First-principles data

We ran HSEsol on Na₃HClF in C2/m and found that its volume per atom is 16 Å^3/atom.

We ran MACE-MPA-0 (machine-learned potential) on ZrCoGe in P4/nmm and found that its volume per atom is 16 Å^3/atom.